InS in P63/mmc / PBEsol / DOS near EF (about ±0.2 eV) 0.317 states/eV per atom
Fe2Co4ZnSi in R-3m / WC (remark: doubtful) / DOS near EF (about ±0.2 eV) 0.286 states/eV per atom / spin polarisation near the Fermi level 54.90 %
CaPb2 in P63/mmc, (0001)-plane biaxial strain: -3%, cell clamped out of plane / r2SCAN+SOC / DOS near EF (about ±0.2 eV) 0.404 states/eV per atom / energy difference ΔE with respect to the unstrained lattice 21.93 meV/atom / average in-plane stress (tensile positive) -3.792 GPa
SnGe3 in R3m, -0.5% uniaxial strain along [11-20] / PBE+D3 / DOS near EF (about ±0.2 eV) 0.059 states/eV per atom
TiC in P63mc / RPBE / DOS near EF (about ±0.2 eV) 0.123 states/eV per atom
TiCo in P-6m2 / WC / DOS near EF (about ±0.2 eV) 1.397 states/eV per atom / ⟨vF⟩ 2.181 10⁵ m/s
InNaO in P4/mmm, -1% isotropic strain within the (001) plane / PBE / DOS near EF (about ±0.2 eV) 0.211 states/eV per atom / ⟨vF⟩ 6.174 10⁵ m/s
VMn2Tl in Fm-3m, at the lattice parameters of VMn2Al / PBEsol (remark: doubtful) / DOS near EF (about ±0.2 eV) 0.801 states/eV per atom / ⟨vF⟩ 2.070 10⁵ m/s / spin polarisation near the Fermi level -72.81 % / Hill shear modulus 79.55 GPa / Young's modulus (Voigt–Reuss–Hill average) 222.0 GPa / elastic stiffness constant C11 402.2 GPa
RuRhAl2 in Fm-3m / r2SCAN / DOS near EF (about ±0.2 eV) 0.254 states/eV per atom / ⟨vF⟩ 8.907 10⁵ m/s / Hill shear modulus 132.0 GPa / Young's modulus (Voigt–Reuss–Hill average) 330.0 GPa / elastic stiffness constant C11 402.8 GPa / elastic stiffness constant C12 128.4 GPa
Zr2NiZnAl2 in C2/m, -2% isotropic strain within the (001) plane / PBEsol / DOS near EF (about ±0.2 eV) 0.673 states/eV per atom / energy difference ΔE with respect to the unstrained lattice 8.731 meV/atom / average in-plane stress (tensile positive) -4.507 GPa
Si2CGe in Pmn21, -0.75% biaxial strain in the (001) plane / GFN1-xTB (tight binding) / DOS near EF (about ±0.2 eV) 0.066 states/eV per atom / energy difference ΔE with respect to the unstrained lattice 1.077 meV/atom / average in-plane stress (tensile positive) -1.397 GPa
Sc4Fe2InAl in Pmmm, +1.2% isotropic strain within the (010) plane / PBE / DOS near EF (about ±0.2 eV) 0.386 states/eV per atom / energy difference ΔE with respect to the unstrained lattice 2.761 meV/atom / average in-plane stress (tensile positive) 2.011 GPa
GaSb (gallium antimonide) in I-4m2 / PBE / DOS near EF (about ±0.2 eV) 0.417 states/eV per atom / ⟨vF⟩ 11.48 10⁵ m/s
InAl5 in C2/m, +4.5% uniaxial strain along [001] / r2SCAN+rVV10 / DOS near EF (about ±0.2 eV) 0.388 states/eV per atom
CaYSbS in P4/mmm / r2SCAN / DOS near EF (about ±0.2 eV) 0.021 states/eV per atom
TiAl (titanium aluminide) in P4/nmm / r2SCAN+rVV10 / DOS near EF (about ±0.2 eV) 0.857 states/eV per atom / ⟨vF⟩ 3.654 10⁵ m/s